diffusion of the Al vacancy along the coincidence interface of Al3Sc(111) with N-terminated WC-type TaN(0001), lattices matched 1:4 by surface cells, in-plane rotation 0°, TaN lattice strained to fit by -1.6% and -1.6% by GGA-PBEsol (remark: the same calculation in r2SCAN missed its lab check; an idealized interface) => segregation energy referenced to the identical defect in bulk Al$_{3}$Sc (negative values favor segregation) -0.63 eV
an extra Cu atom in hydrogenated amorphous silicon carbonitride (SiCN:H) with 39% H, mean over cells' lowest sites by HSE06 on r2SCAN geometries (remark: not checked against measurements; the glass is a bond-switching model) => trap level E$_{t}$ − E$_{v}$ (+1/-1) 2.47 eV